SevenNet-0 (machine-learned potential) gives tetragonal MnCo₅ in P4/mmm an isotropic shear modulus μ (Hill approximation) of 76.42 GPa, a Young's modulus (Voigt–Reuss–Hill average) of 191.2 GPa, an elastic modulus C11 of 251.5 GPa, an elastic modulus C12 of 45.02 GPa, an elastic modulus C13 of 94.63 GPa and an elastic modulus C33 of 181.3 GPa. BEEF-vdW predicts that monoclinic Sb₄TeSe₅ in Cm has an isotropic shear modulus μ (Hill approximation) of 11.55 GPa, a Young's modulus (Voigt–Reuss–Hill average) of 27.90 GPa, a highest Gamma-point phonon wavenumber of the calculated cell of 193.2 1/cm, a mixing energy relative to Sb₂Te₃ and Sb₂Se₃ in the R3̄m structure of -3.697 meV atom⁻¹ and a Poisson's ratio from the Hill-averaged bulk and shear moduli of 0.208. PET-OMat-S+D3(BJ) (machine-learned potential) gives InGaS3 in Cc an isotropic shear modulus μ (Hill approximation) of 18.86 GPa, a Young's modulus (Voigt–Reuss–Hill average) of 47.05 GPa, a highest Gamma-point phonon wavenumber of the calculated cell of 380.4 1/cm, a Poisson's ratio from the Hill-averaged bulk and shear moduli of 0.247, a longitudinal sound speed in the polycrystalline material of 3.775 km s⁻¹ and a shear sound speed (polycrystalline) of 2.187 km s⁻¹. PET-MAD-S 1.6 (machine-learned potential) gives monoclinic NbV₆Mo₂ in C2/m an isotropic shear modulus μ (Hill approximation) of 48.65 GPa, a Young's modulus (Voigt–Reuss–Hill average) of 132.4 GPa, a Poisson's ratio from the Hill-averaged bulk and shear moduli of 0.361, a longitudinal sound speed in the polycrystalline material of 5.467 km s⁻¹, a shear sound speed (polycrystalline) of 2.549 km s⁻¹ and a Debye temperature from elastic constants of 350.0 K. r2SCAN gives trigonal AlB₂As₂Sb in P3m1 an isotropic shear modulus μ (Hill approximation) of 72.07 GPa, a Young's modulus (Voigt–Reuss–Hill average) of 173.0 GPa, a Poisson's ratio from the Hill-averaged bulk and shear moduli of 0.200, a longitudinal sound speed in the polycrystalline material of 6.297 km s⁻¹, a shear sound speed (polycrystalline) of 3.856 km s⁻¹ and a Debye temperature from elastic constants of 481.1 K. PET-OMat-S (machine-learned potential) gives LaIrCoP2 in I-4m2 an isotropic shear modulus μ (Hill approximation) of 29.38 GPa, a Young's modulus (Voigt–Reuss–Hill average) of 81.31 GPa, an elastic modulus C11 of 221.1 GPa, an elastic modulus C12 of 92.32 GPa, an elastic modulus C13 of 84.92 GPa and an elastic modulus C33 of 128.4 GPa. PET-OMat-S+D3(BJ) (machine-learned potential) predicts that YBiV2O8 in I-4m2 has an isotropic shear modulus μ (Hill approximation) of 42.20 GPa, a Young's modulus (Voigt–Reuss–Hill average) of 113.9 GPa, a mixing energy relative to BiVO₄ and YVO₄ in the I41/amd structure of 4.126 meV atom⁻¹, a Poisson's ratio from the Hill-averaged bulk and shear moduli of 0.350, a longitudinal sound speed in the polycrystalline material of 5.926 km s⁻¹ and a shear sound speed (polycrystalline) of 2.848 km s⁻¹. PET-MAD-S 1.6 (machine-learned potential) predicts that ZrWSi in Pnma has an isotropic shear modulus μ (Hill approximation) of 115.9 GPa, a Young's modulus (Voigt–Reuss–Hill average) of 286.3 GPa, a Poisson's ratio from the Hill-averaged bulk and shear moduli of 0.235, a longitudinal sound speed in the polycrystalline material of 5.796 km s⁻¹, a shear sound speed (polycrystalline) of 3.412 km s⁻¹ and a Debye temperature from elastic constants of 439.1 K. SevenNet-l3i5 (machine-learned potential) predicts that monoclinic Gd₂TaNbO₈ in P2 has an isotropic shear modulus μ (Hill approximation) of 60.57 GPa, a Young's modulus (Voigt–Reuss–Hill average) of 158.4 GPa, a highest Gamma-point phonon wavenumber of the calculated cell of 770.8 1/cm, a mixing energy relative to GdTaO₄ and GdNbO₄ in the P2/c structure of 0.329 meV atom⁻¹, a Poisson's ratio from the Hill-averaged bulk and shear moduli of 0.308 and a longitudinal sound speed in the polycrystalline material of 5.343 km s⁻¹. r2SCAN gives triclinic Ag₂Sn₃SiAs₆ in P1 an isotropic shear modulus μ (Hill approximation) of 24.18 GPa, a Young's modulus (Voigt–Reuss–Hill average) of 63.78 GPa, a highest Gamma-point phonon wavenumber of the calculated cell of 370.4 1/cm, a mixing energy relative to AgSn₂As₃ and AgSi₂As₃ in the Cc structure of 7.417 meV atom⁻¹, a Poisson's ratio from the Hill-averaged bulk and shear moduli of 0.319 and a longitudinal sound speed in the polycrystalline material of 4.057 km s⁻¹. r2SCAN gives monoclinic AgSi₂P₃ in Cm an isotropic shear modulus μ (Hill approximation) of 45.56 GPa, a Young's modulus (Voigt–Reuss–Hill average) of 117.6 GPa, a Poisson's ratio from the Hill-averaged bulk and shear moduli of 0.291, a longitudinal sound speed in the polycrystalline material of 6.490 km s⁻¹, a shear sound speed (polycrystalline) of 3.524 km s⁻¹ and a Debye temperature from elastic constants of 435.8 K. SevenNet-0 (machine-learned potential) gives rhombohedral La₂RuAlO₆ in R3̄ an isotropic shear modulus μ (Hill approximation) of 40.86 GPa, a Young's modulus (Voigt–Reuss–Hill average) of 113.7 GPa, an elastic modulus C11 of 237.3 GPa, an elastic modulus C12 of 171.4 GPa, an elastic modulus C13 of 131.0 GPa and an elastic modulus C33 of 235.4 GPa.